Computed values

Task: estimate the transition-state theory on HSE06-D3(BJ)//r2SCAN+rVV10 result for the reaction SiF4(g) → SiF3* + F* (dissociative adsorption) at two bonded surface atoms (bare Si and bare Si) on otherwise saturated H/Si(110) surface (slab area 1.25 nm² per cell) (remark: r2SCAN+rVV10 missed its lab check on barriers).
Answer: base-10 logarithm of the forward reaction rate (s⁻¹ per vacant site) for the gaseous reactant at 1 Torr and 400 °C -0.5, base-10 logarithm of the forward reaction rate (s⁻¹ per vacant site) for the gaseous reactant at 1 Torr and 600 °C 0.1, base-10 logarithm of the forward reaction rate (s⁻¹ per vacant site) for the gaseous reactant at 1 Torr and 800 °C 0.6, base-10 logarithm of the forward reaction rate (s⁻¹ per vacant site) for the gaseous reactant at 1 Torr and 1000 °C 0.9, log10 k for the surface reaction of the adsorbed reactant (k in s⁻¹, 400 °C) 7.4 and log10 k for the surface reaction of the adsorbed reactant (k in s⁻¹, 600 °C) 8.4